Crystal & Space group & Case & Functional & Computed E$_g$ [eV] & measured \\
\hline
TaAl$_2$O$_5$F & No. 31 & - & r2SCAN+D4 & 3.8 & - \\
VSr$_2$N$_3$ & No. 15 & - & DD-r2SCANH with spin-orbit coupling & 2.9 & - \\
CoLaGe$_3$ & No. 107 & - & PBE & 0.0 & band gap = 0 eV (a metal, no gap) \\
Pt$_4$Si$_3$P$_2$S$_3$ & No. 146 & - & DD-r2SCANH with spin-orbit coupling & 1.9 & - \\
PdPb$_2$Br$_6$ & No. 14 & - & HSE06 & 2.7 & - \\
anti-Ruddlesden–Popper Ba$_4$As$_2$O & - & - & evGW0 & 1.7 & - \\
Zr$_3$N$_2$Se$_2$Br$_2$ & No. 12 & - & r2SCAN+rVV10 & 1.0 & - \\
HfEuN$_2$ & No. 166 & - & r²SCAN & 0.0 & - \\
Mg$_3$BaTe$_4$ & No. 121 & start: r²SCAN & GW (G0W0@r2SCAN) & 2.6 & - \\
VSr$_2$TlO$_6$ & No. 14 & - & DD-r2SCANH with spin-orbit coupling & 2.7 & - \\
rubidium cadmium trifluoride & No. 127 & - & HSE06 & 5.3 & - \\
ankerite (CaFeC$_2$O$_6$) & - & - & r²SCAN & 1.2 & - \\
LiBeSO$_4$F & No. 9 & - & HSE06 & 8.3 & - \\
NaBiO2 & C2/c & - & HSE06 & 2.0 & - \\
Heusler Pd$_2$GdSb & - & - & r²SCAN & 0.0 & - \\
NiBa$_2$PoO$_6$ & No. 225 & - & PBE0 & 1.7 & - \\